Simulation summary

We ran DFT-r2SCAN on hexagonal Y₃Rh₂Sn₃ (P6̄2m, no. 189) and found that its DOS at the Fermi level (SOC included) is 0.54 per eV per atom. We ran DFT-r2SCAN on orthorhombic BiPd₃O₆ (Cmmm, no. 65) and found that its DOS at the Fermi level (SOC included) is 0.24 per eV per atom. When rhombohedral Ta₂V₁₁ (R3̄m, no. 166) is calculated with DFT-r2SCAN, the DOS at the Fermi level (SOC included) is 0.86 per eV per atom and the cohesive energy including spin-orbit coupling is 5.08 eV/atom. We ran DFT-r2SCAN on tetragonal Ca₄PdAu (P4/mmm, no. 123) and found that its DOS at the Fermi level (SOC included) is 0.43 per eV per atom.